Calculated properties

| Formula | System | Theory | Remark | Hill bulk modulus [GPa] | Hill shear modulus [GPa] |
|---|---|---|---|---|---|
| polar Pca2₁ phase of HfO₂ with 9.38 cat.% Sc and 9.38 cat.% V | zero stress, one Hf₂₆Sc₃V₃O₆₄ special quasirandom structure (SQS) | DFT-r2SCAN | not checked against measurements; uncertain, as one strain is very soft | 176 | 79 |
| polar Pca2₁ phase of HfO₂ with 12.5 cat.% Y and 6.25 cat.% Mo | zero stress, one Hf₂₆Y₄Mo₂O₆₄ special quasirandom structure (SQS) | DFT-HSE06 | not checked against measurements | 172 | 95 |
| HfO₂, tetragonal, S.G. P42/nmc, cation sites 3.12% Ba and 3.12% Mo | zero stress, one Hf₃₀BaMoO₆₄ special quasirandom structure (SQS) | r²SCAN+rVV10 | not checked against measurements; the tetragonal cell is distorted, and is tetragonal only on average | 178 | 34 |
| Y,F-codoped polar orthorhombic Hf₀.₅Zr₀.₅O₂ (Pca2₁) with Y on 3.12% of cation sites and F on 1.56% of anion sites | zero stress, one Zr₁₆Hf₁₅YO₆₃F special quasirandom structure (SQS) | r²SCAN+rVV10 | not checked against measurements | 218 | 113 |
| Pca21-phase ZrO₂ doped with 3.12% La and 3.12% Sc (cation-site basis) and containing 1.56% compensating O vacancies (O-site basis) | zero stress, one Zr₃₀LaScO₆₃ special quasirandom structure (SQS) | DFT (LDA) | not checked against measurements | 213 | 102 |
| polar Pca2₁ phase of ZrO₂ with 6.25 cat.% Sr and 6.25 cat.% W | zero stress, one Zr₂₈Sr₂W₂O₆₄ special quasirandom structure (SQS) | DFT-HSE06 | not checked against measurements; uncertain, as one strain is very soft | 159 | 83 |
| polar orthorhombic (Pca21) HfO2 with Sr on 3.12% of the cation sites, compensating vacancies on 1.56% of the O sites and uncompensated vacancies on 1.56% of the O sites | stress-free, one quasi-random Hf31SrO62 cell | DFT-HSE06 | not checked against measurements | 206 | 108 |
| HfO₂ in the tetragonal P42/nmc structure with Pr replacing 18.8% of the cations, charge-balanced by vacancies on 4.69% of the O sites | zero stress, one Hf₂₆Pr₆O₆₁ special quasirandom structure (SQS) | r²SCAN+rVV10 | not checked against measurements; the tetragonal cell is distorted, and is tetragonal only on average; nearer to cubic than to tetragonal | 189 | 79 |
| polar orthorhombic (Pca21) Hf0.5Zr0.5O2 with Ga on 3.12% of the cation sites and F on 1.56% of the anion sites | stress-free, one quasi-random Zr16Hf15GaO63F cell | r²SCAN+rVV10 | not checked against measurements | 212 | 110 |
| polar orthorhombic (Pca21) HfO2 with N on 3.12% of the anion sites and H on 3.12% of the anion sites | stress-free, Hf32O60N2H2 cell | r²SCAN+rVV10 | not checked against measurements | 230 | 117 |
| polar orthorhombic (Pca21) ZrO₂ with Se on 3.12% of the anion sites | supercell of Zr₃₂O₆₂Se₂, σij = 0 for all components | DFT (LDA) | not checked against measurements | 207 | 84 |
| ZrO₂:C in the monoclinic P21/c phase, C on 1.56% of the anion sublattice, compensating V_O on 1.56% of sites | supercell of Zr₃₂CO₆₂, σij = 0 for all components | r²SCAN+rVV10 | not checked against measurements | 191 | 91 |
| polar Pca2₁ phase of ZrO₂ with 3.12 cat.% Ge and 3.12 cat.% Sn | zero stress, one Zr₃₀GeSnO₆₄ special quasirandom structure (SQS) | DFT-PBEsol | not checked against measurements | 189 | 96 |
| polar orthorhombic Hf₀.₅Zr₀.₅O₂ (space group 29) with cation-site Ho at 18.8% and compensating O vacancies on 4.69% of the O sublattice | zero stress, one Hf₁₃Zr₁₃Ho₆O₆₁ special quasirandom structure (SQS) | DFT-r2SCAN | not checked against measurements; the polar phase is strongly distorted; a more distorted form of the stress-free polar phase is lower | 190 | 78 |
| ZrO₂, tetragonal, S.G. P42/nmc, cation sites 12.5% Sc and 6.25% W | zero stress, one Zr₂₆Sc₄W₂O₆₄ special quasirandom structure (SQS) | r²SCAN+rVV10 | not checked against measurements | 186 | 68 |
| monoclinic Hf₀.₅Zr₀.₅O₂, space group P21/c, doped with praseodymium (6.25% of cation sites) and containing 1.56% compensating oxygen vacancies | zero stress, one Hf₁₅Zr₁₅Pr₂O₆₃ special quasirandom structure (SQS) | r²SCAN+rVV10 | not checked against measurements | 171 | 90 |
| polar Pca2₁ phase of ZrO₂ with 6.25 cat.% Ba and 12.5 cat.% Nb | zero stress, one Zr₂₆Nb₄Ba₂O₆₄ special quasirandom structure (SQS) | DFT-PBEsol | not checked against measurements | 168 | 87 |
| Al,H-codoped polar orthorhombic Hf₀.₅Zr₀.₅O₂ (Pca2₁) with Al on 3.12% of cation sites and H on 1.56% of anion sites | zero stress, one Zr₁₆Hf₁₅AlO₆₃H special quasirandom structure (SQS) | DFT-PBEsol | not checked against measurements | 208 | 105 |
| Gd,F-codoped polar orthorhombic HfO₂ (Pca2₁) with Gd on 12.5% of cation sites and F on 6.25% of anion sites | zero stress, one Hf₂₈Gd₄O₆₀F₄ special quasirandom structure (SQS) | DFT-PBEsol | not checked against measurements | 211 | 100 |
| polar orthorhombic HfO₂ (space group 29) with cation-site Ho at 6.25% and compensating O vacancies on 1.56% of the O sublattice | zero stress, one Hf₃₀Ho₂O₆₃ special quasirandom structure (SQS) | DFT-r2SCAN | not checked against measurements | 213 | 108 |
| Pca21-phase ZrO₂ doped with 12.5% Y and 6.25% Si (cation-site basis) and containing 3.12% compensating O vacancies (O-site basis) | zero stress, one Zr₂₆Y₄Si₂O₆₂ special quasirandom structure (SQS) | DFT-PBEsol | not checked against measurements | 184 | 76 |
| Hf₀.₅Zr₀.₅O₂, tetragonal, S.G. P42/nmc, cation sites 12.5% La and 6.25% Mo | zero stress, one Hf₁₃Zr₁₃La₄Mo₂O₆₄ special quasirandom structure (SQS) | r²SCAN+rVV10 | not checked against measurements; the tetragonal cell is distorted, and is tetragonal only on average | 169 | 52 |
| HfO₂ in the tetragonal P42/nmc structure with Tb replacing 6.25% of the cations, charge-balanced by vacancies on 1.56% of the O sites | zero stress, one Hf₃₀Tb₂O₆₃ special quasirandom structure (SQS) | r²SCAN+rVV10 | not checked against measurements | 201 | 57 |